Simulation summary

r2SCAN+rVV10//rev-vdW-DF2 run on bond cleavage in MoO2(NH3)* yielding MoO2(NH2)* and H* on the Mo/N-terminated (001) facet of β-phase Mo2N (remark: this method puts whole depositions too far uphill) finished: energy of reaction with all species adsorbed separately = -0.30 eV
RPBE//rev-vdW-DF2 run on the reaction H2* → 2 H* on Ir(111) precovered with 13.6 F per nm², 1.03 nm² cell (remark: not checked against measurements) finished: energy of reaction with all species adsorbed separately = 0.02 eV